Simulation summary

Pt2SnSb2Te6 (R3m, rhombohedral) / rev-vdW-DF2 / lattice parameter a: 4.163 Å / cell parameter along the c axis: 60.77 Å / D_calc: 8.289 g/cc / avg. NN distance rNN: 2.919 Å / minimum first-shell distance around Te: 2.700 Å / distance from Te to its farthest first-shell neighbor: 3.325 Å
Ti2ZrHfS8 (P3m1, trigonal), +1.5% biaxial strain in the (0001) plane / PBE+D3(BJ) / lattice parameter a: 3.556 Å / cell parameter along the c axis: 22.32 Å / D_calc: 4.226 g/cc / avg. NN distance rNN: 2.495 Å / minimum first-shell distance around S: 2.455 Å / distance from S to its farthest first-shell neighbor: 2.539 Å